Simulation summary

At the HSE level, osmium at the zirconium position (Os_Zr) in monoclinic ZrO2 (charge 0, spin 1, about C1 symmetry, nucleus: Zr with 7 O at 2.04 to 2.31 Å, 3.41 Å from the atom with the most spin) (remark: hardly checked against measurements for such a metal; the isotropic part lacks core polarization) shows an anisotropic component (A∥ − A_iso)/2 of the ⁹¹Zr hyperfine tensor of -0.57 MHz. According to DD-PBE0 on HSE06 geometries, tungsten at the hafnium position next to fluorine at the oxygen position (W_Hf–F_O) in ordered Hf0.5Zr0.5O2 (Pc) (polar orthorhombic phase, Hf and Zr in alternate (001) planes, charge -1, spin 1, on the O site with 2 Hf and 1 Zr at a mean 2.11 Å, about C1 symmetry, nucleus: Zr with 7 O at 2.07 to 2.34 Å and 1 W at 2.81 Å, 2.81 Å from the atom with the most spin) (remark: hardly checked against measurements for such a metal; the isotropic part lacks core polarization) has an anisotropic component (A∥ − A_iso)/2 of the ⁹¹Zr hyperfine tensor of 1.66 MHz.